[DFT (r2SCAN)] AgTmSi(11-21) slab (No. 189), top layer AgSi, then Tm: vacuum work function = 3.86 eV